With r²SCAN, we obtain for the (0 0 1) facet of IrPTe (space group P2_13, cubic) (6.0 Å thin film) a computed band gap of 0.5 eV.
Calculations on SnGe (space group Cm, monoclinic) with r²SCAN yield a lattice constant a of 14.36 Å, a lattice constant b of 4.325 Å and a lattice constant c of 6.140 Å.